DFT results

Compound & Space group & System & Functional & Vacuum work function [eV] \\
\hline
La4Sb3 & I-43d & (211) surface, ending in half a plane of La over La and Sb & r²SCAN+rVV10 & 2.64 \\